r2SCAN meta-GGA gives an O atom (bonded to 2 In and 1 Zn; to 3 In and 1 Zn without the defect; 1.91 Å from the defect) at interstitial H (charge -1; as a hydroxyl; nearest metals Zn at 2.4 Å, In at 2.5 Å, Zn at 2.6 Å, In at 2.8 Å and In at 3.1 Å) in amorphous ternary oxide containing indium and zinc in a mole ratio of 2 to 1 (remark: such values missed their lab check; a learned potential made the glass; metals trap two of the electrons, and in HSE06 such forms are almost never as stable as charge +1; includes a lasting rearrangement of the glass) a ¹⁷O quadrupolar coupling constant C_Q of 2.46 MHz and a quadrupole asymmetry parameter η of 0.71.

r2SCAN meta-GGA predicts that C on O's site next to Y on Hf's site in monoclinic HfO2 (P21/c) (in its lowest form at each charge) (remark: the supercell may bias an open shell's anisotropy; not checked against measurements) has a rate of change of the formation energy with equibiaxial tensile strain in (001), charge +2, Fermi level at the top of the valence band of -177 meV/% and a strain coefficient of the formation energy for uniaxial stress along [100], tension positive, charge state q = +2, E_F = VBM of -25 meV/%.

HSE06 hybrid DFT predicts that Os on Zr's site in monoclinic ZrO2 (P21/c) (charge -1, spin 1/2, about C1 symmetry, nucleus: Os with 6 O at 2.01 to 2.21 Å, part of the defect and with the most spin) has an integrated spin magnetization in the atom's Voronoi volume of 0.821 electrons, a PAW-sphere s spin population of the atom of 0.049 electrons, a l = 1 component of the spin population in the atom's PAW sphere of 0.006 electrons, a d-projected spin magnetization within the atom's PAW sphere of 0.795 electrons and a f-orbital spin population in the atom's PAW sphere of -0.003 electrons.

r2SCAN meta-GGA predicts that an In atom (bonded to 6 O; 3.00 Å from the defect) at interstitial H (charge -1; as H on metal; nearest metals Zn at 1.8 Å, In at 1.9 Å, Ga at 2.6 Å, Ga at 3.0 Å and In at 3.0 Å) in amorphous In-Ga-Zn-O (In:Ga:Zn = 3:2:1) (remark: not checked against measurements; a learned potential made the glass; usually not the lowest form at this charge; without the cell's charged background, about 0.2 eV higher per unit of positive charge; with the core hole its sign may differ) has an initial-state In 1s binding energy relative to the average for indium in the defect-free film of -0.49 eV and an In 1s binding energy shift without final-state effects, relative to the same atom in the absence of the defect of -0.04 eV.